First-principles data

rev-vdW-DF2 predicts that Sc(CH3)Br2* + H* -> ScBr2* + CH4* on Al/Sc-terminated Al3Sc (111) (remark: the saddle is only one stage's, and another may be higher; DFT didn't follow the whole path) has a breaking Sc-C bond distance at the TS of 2.29 angstrom, a C-H separation at the saddle point for the nascent bond of 1.64 angstrom, an abs(ν_imag) at the TS, rigid slab of 937 cm⁻¹, a total net Bader charge of the adsorbed species in the TS geometry of -0.72 e and a ZPVE correction to the forward barrier height of -0.02 eV.